formula  case  method  remark  log10 of the uptake rate on W(110) over that on HfO2 (250 °C)  log10 of the uptake rate on W(110) over that on HfO2 (400 °C)  log10 of the uptake rate on W(110) over that on HfO2 (550 °C)
pristine W(110) compared to a-HfO2 with a surface OH density of 6.7 per nm²  initial uptake of MoO2Cl2 with no inhibitor, precursor gas at 10 Pa  transition-state theory on rev-vdW-DF2//r2SCAN+rVV10 (no better than guessing on published processes)  this method missed its lab check on sticking probabilities; first steps on ideal surfaces, not a film's selectivity; one patch of a glass that a learned potential made; this approach missed its lab check on selectivity; uptake on W(110) may be too high  0.0  0.1  0.4